Computed values

LDA gives Si substituting for B in a sheet of BN (under +1.6% of biaxial strain in its plane, 1 in 16) a conduction band minimum below the vacuum level of 3.20 eV.